{"formula": "the gas-phase protolysis Si(OCH3)4 + HCOOH → Si(OCH3)3(OCHO) + CH3OH", "xc": "ωB97M-V//ωB97X-D3(BJ)", "remark": "this method missed its lab check on activation energies", "enthalpic barrier at 298 K from infinitely separated reactants along the singlet reaction path [kJ mol⁻¹]": 29.5}
{"formula": "amorphous indium-zinc oxide (5:1 In:Zn)", "case": "In atom (bonded to 6 O; 2.90 Å from the defect) at interstitial H (charge +1; as a hydroxyl; nearest metals In at 2.7 Å, Zn at 2.7 Å, In at 2.8 Å, In at 2.9 Å and In at 3.2 Å)", "xc": "LAK on r²SCAN geometries", "remark": "such values missed their lab check, which had only other elements; a learned potential made the glass; includes a lasting rearrangement of the glass", "indium-115 quadrupolar coupling C_Q [MHz]": -247}
{"formula": "CdTe", "case": "Cd-site Os, M_tot = 2 μ_B at q = 0, M_tot = 3 μ_B at q = -1", "xc": "HISS", "remark": "the spin is unsure", "mass-weighted atomic displacement between the relaxed 0 and -1 charge states [amu^½ Å]": 4.40, "peak atomic displacement for the 0/-1 charge-state pair [angstrom]": 0.17}
{"formula": "entrance-channel complex of the gas-phase W(NH2)3Br2 + NH3 → W(NH2)4Br + HBr protolysis", "case": "2S+1 = 2", "xc": "ωB97X-D3(BJ)", "H–Br distance (bond formed in the reaction) [angstrom]": 2.76, "H-Br Mayer bond order (bond formed by the reaction)": 0.00}
{"formula": "amorphous multicomponent oxide with In, Ga and Zn cations in a mole ratio of 3:2:1", "case": "O atom (bonded to 3 In and 1 Ga at 1.88 to 2.35 Å), non-defective cell, melt-quench realization 6", "xc": "r²SCAN with semicore states", "remark": "such values missed their lab check; a learned potential made the glass", "¹⁷O C_Q [MHz]": 2.72}
{"formula": "O-Al2 dangling bond near the amorphous-Al2O3/monolayer-MoS2 heterointerface", "case": "1.6 Å into the amorphous Al2O3 from interface 1, total charge 0, reaction: O-H + H′2 → O-H′ + HH′", "xc": "r²SCAN+rVV10 + transition-state theory with a kT/h prefactor", "remark": "one path at one site in one model; an end point may not be fully relaxed; more than one step, with one saddle converged; not checked against measurements", "log10 k_−1 (k_−1 in s⁻¹, reverse step, ZPE-corrected) at 125 °C": -4.7, "log10 k_−1 (k_−1 in s⁻¹, reverse step, ZPE-corrected) at 400 °C": 2.7}
{"formula": "Cu(hfac) adsorbed on Al/Cu-terminated η2-CuAl(001) (axes b < c < a)", "case": "hfac: hexafluoroacetylacetonate", "xc": "rev-vdW-DF2", "d_Cu–O of the adsorbed species [angstrom]": 2.05, "longest C–F bond in the adsorbed species [angstrom]": 1.37}
{"formula": "the reaction Si3H8* → SiH3SiHSiH3* + H* on Si-terminated C54-TiSi2(111) precovered with 3.7 N(CH3)2 per nm²", "case": "1.36 nm² cell", "xc": "harmonic transition-state theory on RPBE//rev-vdW-DF2", "remark": "an adsorbed state may be short-lived; it may split as it lands; the layer rearranges into a higher form than its reference, and a lower one may exist; the reactant is unbound in this method, so this means little", "decadic logarithm of the forward rate coefficient in s⁻¹ at 200 °C": -5.2, "decadic logarithm of the forward rate coefficient in s⁻¹ at 300 °C": -2.5, "decadic logarithm of the forward rate coefficient in s⁻¹ at 400 °C": -0.5}
{"formula": "amorphous indium-zinc oxide (2:1 In:Zn)", "case": "In atom (bonded to 5 O; to 6 O without the defect; 3.64 Å from the defect) at an O vacancy (charge 0; the missing O was bonded to 1 In and 2 Zn; nearest metals Zn at 1.7 Å, In at 1.8 Å, Zn at 2.4 Å, In at 3.5 Å and In at 3.5 Å)", "xc": "r2SCAN", "remark": "such values missed their lab check, which had only other elements; a learned potential made the glass; includes a lasting rearrangement of the glass", "indium-115 quadrupolar coupling C_Q [MHz]": -147, "EFG asymmetry parameter η": 0.58}
{"formula": "gaseous RhF(CO)3", "case": "name: tricarbonylfluororhodium", "xc": "binary-encounter-Bethe (BEB) theory on G0W0 levels//ωB97X-D3(BJ)", "remark": "not checked against measurements", "σ_ion (total, electron impact, 10 eV) [Å²]": 0.104, "σ_ion (total, electron impact, 12 eV) [Å²]": 0.671, "σ_ion (total, electron impact, 15 eV) [Å²]": 1.88, "σ_ion (total, electron impact, 20 eV) [Å²]": 4.45, "σ_ion (total, electron impact, 30 eV) [Å²]": 9.25, "σ_ion (total, electron impact, 50 eV) [Å²]": 13.8}
{"formula": "layered hexagonal (held flat) AlN with Mg on 37.5% of the cation sites and Mo on 12.5% of the cation sites", "case": "stress-free, one quasi-random Al24Mg18Mo6N48 cell", "xc": "LDA", "remark": "the same calculation in HSE06 missed its lab check; a structure has almost no gap, so the k-mesh may be too coarse", "calculated band gap Eg (counting any defect levels) [eV]": 0.00}
{"formula": "hexagonal Ti5Si3", "sg": "P63/mcm, hexagonal", "case": "one Cl atom captured by the Ti monovacancy, energetically most favorable Ti site, Cl adjacent to 5 Ti", "xc": "r2SCAN", "shortest chlorine-titanium distance [angstrom]": 2.39, "Cl–vacancy distance (vacancy on the nearest ideal Ti site) [angstrom]": 2.12}
{"formula": "Si0.5Ge0.5(100)-(2×1), with one Cl on each dimer atom", "case": "etch step (*Ge)(*Si)GeCl2 + HCl(g) → (*Ge)GeCl3 + *SiH (HCl breaking the Ge-Si back bond; once the site has reacted with 1 HCl), at the Ge that starts bonded to Cl at 2.17, Cl at 2.18, Si at 2.41 and Ge at 2.45 Å, whose 2.41 Å bond breaks, 1.22 nm² cell", "xc": "transition-state theory on rev-vdW-DF2//r²SCAN+rVV10", "remark": "r2SCAN+rVV10 missed its lab check on barriers; a lower path may exist; includes the strain of a crowded layer; one random arrangement of the alloy", "decadic logarithm of the barrier-crossing frequency per vacant site in s⁻¹ from the gas at 1 Torr and 25 °C": -20.1, "decadic logarithm of the barrier-crossing frequency per vacant site in s⁻¹ from the gas at 1 Torr and 250 °C": -10.4, "decadic logarithm of the barrier-crossing frequency per vacant site in s⁻¹ from the gas at 1 Torr and 600 °C": -5.1, "log10 of the rate constant in s⁻¹ for reaction from the adsorbed state at 25 °C": -13.9, "log10 of the rate constant in s⁻¹ for reaction from the adsorbed state at 250 °C": -3.1}
{"formula": "amorphous indium-gallium oxide (1:1 In:Ga)", "case": "O atom (neighbours Ga at 1.90 Å (which has 3 O), In at 2.10 Å (6 O), In at 2.17 Å (6 O); 2.13 Å from the defect) at an O vacancy (charge 0; the missing O was bonded to 1 In and 2 Ga; nearest metals Ga at 1.5 Å, Ga at 1.7 Å, In at 2.3 Å, In at 3.5 Å and In at 3.6 Å)", "xc": "r2SCAN", "remark": "not checked against measurements; a learned potential made the glass; with the core hole its sign may differ", "initial-state O 1s core-level shift (CLS) from the mean O binding energy in the defect-free film [eV]": -0.42, "O 1s BE shift (initial state only, same atom, defective minus pristine) [eV]": -0.32}
{"formula": "cubic AlNi", "sg": "Pm-3m, cubic", "case": "F_Ni–O_Ni defect pair, with both F and O off-center,, CsCl type structure, 108-site supercell, 4.70 Å apart, on lattice sites 2.86 Å apart, sharing no host neighbours, F beside 2 Al, O beside 4 Al and 1 Ni", "xc": "r2SCAN", "remark": "not checked against measurements; may include binding to the vacancies beside the guests; the interaction reaches far, so further shells and periodic images may matter", "binding energy (positive for attraction) [eV]": -0.387}
{"formula": "TaC", "sg": "Fm-3m", "case": "Hf migration by the vacancy mechanism, on Ta's site, paired with a vacancy of Ta", "xc": "optB86b-vdW on r²SCAN geometries", "remark": "not checked against measurements", "solute–vacancy binding energy (positive = attractive) [eV]": -0.03}
{"formula": "baddeleyite-type HfO2", "case": "Hf-site La neighboring O-site C, charge -2, spin 1/2, on the O site with 4 Hf at a mean 2.20 Å, about C1 symmetry, nucleus: O with 4 Hf at 2.09 to 2.34 Å, 2.65 Å from the atom with the most spin", "xc": "DD-PBE0 on HSE06 geometries", "¹⁷O hyperfine coupling (Axx + Ayy + Azz)/3 [MHz]": -18.9, "anisotropic ¹⁷O hyperfine coupling constant b (A∥ = a + 2b) [MHz]": -4.66, "spin density integrated over the atom's Voronoi cell [electrons]": 0.032}
{"formula": "4H-SiC", "case": "interstitial C neighboring C-site Cl, C(h) site, total magnetization 1 μ_B (q = 0) and 0 μ_B (q = -1)", "xc": "r2SCAN", "remark": "it has rearranged away from the named sites; such barriers missed their lab check, and real ones can be far lower", "Eb,n (classical, CC diagram, q = 0 before capture) [eV]": 0.04, "Marcus activation energy for electron capture by the defect in charge state 0 [eV]": 0.04}
{"formula": "the reaction AlH(CH3)2* + CuCl* → AlH(CH3)2Cl* + Cu* on Al/Cu-terminated θ-CuAl2(101)", "xc": "harmonic transition-state theory on rev-vdW-DF2", "remark": "this method missed its lab check on barriers; a bond is so stretched that an adsorbate may be little more than its pieces; further bonds break past the saddle", "log10 of the backward rate constant in site⁻¹ s⁻¹ at 300 °C and unit coverages": 9.2}
{"formula": "single Zr atom adsorbed on W(211)", "xc": "PBEsol", "shortest distance to an W atom at the transition state of the lowest-barrier hop [angstrom]": 2.63, "saddle-point height over the outermost atom of the clean surface, lowest-energy hopping path [angstrom]": 1.36, "Bader charge at the saddle point of the lowest-barrier hop [e]": 0.85, "abs(μ_spin) on the adatom (Hirshfeld, easiest-hop saddle) [μB]": 0.00}
{"formula": "α-cristobalite SiO2(101) with a single-silanol density of 4.9 nm⁻²", "case": "band of the bend of OH bonded to Si (the higher in wavenumber of 2 such; one mode per cell) at the reacting site after the step O-HfI3* + NH3 → O-HfI2(NH2)* + HI (earlier: HfI4 binds at O-H and loses I as HI), supercell cross-section 1.6 nm²", "xc": "PBEsol", "remark": "not checked against measurements; another conformer than in r2SCAN+rVV10; the product may have lower forms; rough, from few k-points", "IR intensity per cell summed over both in-plane directions [km/mol]": 36}
{"formula": "GaAs", "case": "As vacancy defect neighboring Ga-site Sn, μ_tot(q = +1) = 1 μB, μ_tot(q = 0) = 0 μB, q = +1 in a metastable atomic configuration", "xc": "r2SCAN", "remark": "one charge is never the lowest (negative U); such energies were too low in their lab check", "vertical emission energy for radiative electron capture at charge state +1 [eV]": 0.12, "vertical hole photoionization energy of the defect in charge state +1 [eV]": 0.84}
{"formula": "the reaction AlH3(N(CH3)3)* → AlH3* + N(CH3)3* on Al-terminated Al3Ti(110) precovered with 6.4 I per nm²", "case": "1.4 nm² cell", "xc": "RPBE//rev-vdW-DF2", "remark": "the layer has a lower arrangement that the search missed; only an estimate, as no saddle converged; it binds differently on the clean surface", "difference in gas-referenced transition-state energy between the covered and clean surfaces (covered − clean) [eV]": 0.86}
{"formula": "interstitial hydrogen near the interface of SiO2 with Si0.75Ge0.25(110) pseudomorphically strained to Si", "case": "d = 9.5 Å from interface 2 into Si0.75Ge0.25, q = +1: 2 Si neighbours, q = -1: 1 Si neighbours", "xc": "HSE06", "remark": "one site in one model; a metastable level; this method missed its lab check; includes rebonding", "vertical charge transition level above the Si0.75Ge0.25 VBM (charge -1 → 0) [eV]": 0.01, "reorganization energy in the final charge state, q = -1 → 0 [eV]": 0.19, "ΔQ between the relaxed geometries of charge states 0 and -1 [amu^½ Å]": 6.1}
{"formula": "O vacancy near the interface of ZrO2/SiO2 on the (001) surface of Si", "case": "amorphous SiO2 at its second interface with ZrO2 (interface 3), 0.4 Å into the SiO2, site with 1 bonds to Si and 2 to Zr", "xc": "HSE06", "remark": "one site in one model", "spin-only total magnetic moment of the supercell, charge state +1 [μB]": 1, "shortest Si–Zr separation across the vacancy, charge state +1 [angstrom]": 3.74, "highest Hirshfeld atomic spin density, on Zr, q = +1 [μB]": 0.47}
{"formula": "orthorhombic Ni2Si", "sg": "Pnma, orthorhombic", "case": "Si-site Cr", "xc": "RPBE on r²SCAN geometries", "remark": "not checked against measurements", "dissolution energy of Cr with elemental bulk Cr and Si as reference states [eV]": 1.96}
{"formula": "bare Rh(111)", "case": "ordered monolayer of the phosphonic acid C6H2F5O3P (R-PO(OH)2 → RPO3H* + ½ H2, R = pentafluorophenyl), 4.02 molecules per nm², 2 per cell", "xc": "optB88-vdW on rev-vdW-DF2 geometries", "remark": "not checked against measurements; noisy by about 0.05 eV", "bare-substrate work function [eV]": 5.46}
{"formula": "aqueous-phase hydrolysis of the Si-N linkage by water in the SiF3-NHBH2 cluster representing SiBN", "case": "3 additional explicit water molecules, pure water, associative mechanism", "xc": "r²SCAN-D4/SMD//B3LYP-D4", "remark": "this method missed its lab check; ωB97M-V's Si-N barriers are far below those from measured etch rates", "Gibbs energy of activation at 25 °C taken as the largest increase from the reactants or any preceding minimum [kJ mol⁻¹]": 41.3, "log10 of the reaction rate per bond in 1/s from the Eyring equation for pure water at 25 °C": 5.6}
{"formula": "polar orthorhombic (Pca21) ZrO2 with Lu on 6.25% of the cation sites and compensating vacancies on 1.56% of the O sites", "case": "(111) film with εxx = εyy = -2% in the film plane, one Zr30Lu2O63 SQS supercell, all polar units switched together via the tetragonal phase", "xc": "r2SCAN", "remark": "not checked against measurements", "E_reversed − E_initial (dopants fixed in place) [meV per formula unit]": 8.6, "half the switched polarization along c [μC/cm²]": 50.0}
{"formula": "NO(ads) on Ir(100)", "xc": "optB88-vdW//rev-vdW-DF2", "remark": "the same calculation in rev-vdW-DF2 missed its lab check", "adsorbate binding energy (negative = attractive) [eV]": -2.54, "formation energy taking NH3(g), H2O(g) and H2(g) as reference states [eV]": 1.55}
{"formula": "cubic Al2Pt", "sg": "Fm-3m, cubic", "case": "Pt-site Nb, chemical potentials bounded by the elemental phases or spontaneous vacancy formation, competing compounds not considered", "xc": "r2SCAN", "remark": "not checked against measurements", "dissolution energy of Nb from bulk Nb (Pt-rich) [eV]": 4.87, "dissolution energy of Nb from bulk Nb (Al-rich) [eV]": 1.97}
{"formula": "monoclinic ZrO2", "sg": "P21/c, monoclinic", "case": "Zr vacancy defect neighboring Zr-site Nb, charge -3, atom: O with 2 Zr at 1.93 to 2.02 Å, 2.1 Å from the defect", "xc": "r²SCAN ΔSCF", "remark": "such values missed their lab check", "O 1s core-level shift relative to the same site in the perfect crystal [eV]": -1.35, "O 1s XPS chemical shift vs. the mean of all oxygen sites in the defect-free crystal [eV]": -1.57, "initial-state term of ΔEB(O 1s) (defective minus perfect crystal, same site) [eV]": -1.22, "core-hole screening component of the oxygen 1s XPS chemical shift vs. the same crystallographic site in the defect-free crystal [eV]": -0.13}